Simulation summary

crystal & case & theory & remark & transition-state energy relative to that on the clean surface, both referenced to the gas phase [eV] \\
\hline
HCHO(ad) → CH₂(ad) + O(ad) on Cp/Mo(110) (Cp precoverage 2.3 × 10¹⁴ cm⁻²) & 1.75 nm² cell & optB88-vdW//rev-vdW-DF2 & the same calculation in rev-vdW-DF2 missed its lab check on clean surfaces' barriers; the clean surface's cell may differ in width & 0.05 \\
O abstraction from N₂O* forming N₂* and O* on Ir(111) functionalized with 3.1 acac per nm² & 1.61 nm² cell, acac: acetylacetonate & r2SCAN+rVV10//rev-vdW-DF2 & the same calculation in rev-vdW-DF2 missed its lab check on clean surfaces' barriers; the layer has a lower arrangement that the search missed; the search may have missed a lower arrangement of the layer; the clean surface's cell may differ in width & -0.36 \\
CpRu(CO)2(C2H5)(ads) → CpRu(CO)2(CHCH3)(ads) + H(ads) on Ru(0001) at a C₂H₅ precoverage of 5.0 nm⁻² & 1.59 nm² cell & optB88-vdW//rev-vdW-DF2 & the same calculation in rev-vdW-DF2 missed its lab check on clean surfaces' barriers; the layer rearranges into a higher form than its reference, and a lower one may exist; the search may have missed a lower arrangement of the layer; it binds differently on the clean surface & 1.63 \\
reaction Rh(EtCp)(cod)* → Rh(cod)* + (EtCp)* on Rh(211) precovered with 11.2 H per nm² & 1.78 nm² cell, cod: 1,5-cyclooctadiene & r2SCAN+rVV10//rev-vdW-DF2 & the same calculation in rev-vdW-DF2 missed its lab check on clean surfaces' barriers; the clean surface was searched harder than the layer; the slab's lower magnetic state isn't used; it binds differently on the clean surface & 0.57 \\